Calculated properties

Calculations on DyRhIn intermetallic (space group P-62m, No. 189) with DFT (r2SCAN) yield an absorption cross section per unit volume of a small sphere in water from 400 to 700 nm of 16 μm²/μm³ and an absorption cross section per unit volume of a small sphere in water from 700 to 1350 nm of 6.3 μm²/μm³.
Calculations on the palladium selenide Pd3Se2 (space group Cmcm, No. 63) with DFT (r2SCAN) yield an absorption cross section per unit volume of a small sphere in water from 400 to 700 nm of 25 μm²/μm³ and an absorption cross section per unit volume of a small sphere in water from 700 to 1350 nm of 4.1 μm²/μm³.